Computed values

formula; symmetry; case; functional; remark; result
orthorhombic MgZn2S3; Imm2; -; HSE06; -; "length of lattice vector a 3.887 angstrom; b-axis length 11.68 angstrom; c-axis lattice parameter 5.510 angstrom; calculated density 3.337 g cm⁻³; mean nearest-neighbour (NN) spacing 2.364 angstrom; shortest interatomic distance d_min 2.351 angstrom"
AlB2-type scandium diboride(10-11); P6/mmm; 8.5 Å thick; vdW-DF3-opt2; -; near-Fermi-level density of states (DOS, window half-width ≈ 0.2 eV) 0.326 states/eV per atom
orthorhombic Ta3GeN; Cmcm; arsenic substituting for germanium, 1 of 6 replaced; PBEsol; -; near-Fermi-level density of states (DOS, window half-width ≈ 0.4 eV) 0.450 states/eV per atom
CaLa9Y2; P4/mmm; neutral La vacancy (site 4 of 4), 24-atom cell, from the pure elements; PBEsol; -; E_form 1.63 eV
tetragonal CaLaZn(1 0 0); I4mm; 7.2 Å thick; WC; -; near-Fermi-level density of states (DOS, window half-width ≈ 0.2 eV) 1.142 states/eV per atom
CeRh3B; Pm-3m; -; PBEsol; doubtful: the average over energy may be far from the value at the Fermi level itself, and can even change the other way; near-Fermi-level density of states (DOS, window half-width ≈ 0.4 eV) 2.861 states/eV per atom
trigonal Ta3MoZn8; P3m1; neutral zinc-site vacancy (site 3 of 4), supercell of 36 atoms; BEEF-vdW; -; near-Fermi-level density of states (DOS, window half-width ≈ 0.4 eV) 0.495 states/eV per atom
orthorhombic WRu6Al5(0 1 0); Cmmm; 12.7 Å thick; WC; -; near-Fermi-level density of states (DOS, window half-width ≈ 0.2 eV) 0.644 states/eV per atom